Calculated properties

orthorhombic NbCo3 (space group Pmmn) | r²SCAN (remark: doubtful: it includes the strain energy of another functional's geometry) | formation enthalpy: 0.00 eV per atom; vs experiment: NbCo3 (phase not stated): formation enthalpy = -14.1 kcal/mol (298 K)
monoclinic NbPd (space group C2/m) | PBEsol | formation enthalpy: -0.26 eV per atom
Mn3Al3SiGe2 (space group Fmm2) | TM | formation enthalpy: -0.37 eV per atom
monoclinic HfTiSe2Te2 (space group Cm), isolated sheet, 1-layer | PBEsol (remark: doubtful: it includes the strain energy of another functional's geometry) | formation enthalpy: -0.97 eV per atom
Zn2Sn2PSb3 (space group C2) | PBEsol | formation enthalpy: -0.04 eV per atom
tetragonal In3NSb2 (space group I-4m2) | HSE06 (remark: doubtful: it includes the strain energy of another functional's geometry) | formation enthalpy: 0.19 eV per atom
monoclinic Nb2Sn2Te3S3Se2 (space group Cm) | PET-OMat-S (machine-learned potential) (remark: doubtful: it includes the strain energy of another functional's geometry) | formation enthalpy: -0.45 eV per atom
ScMnSi (space group Pnma) | r²SCAN | formation enthalpy: -0.66 eV per atom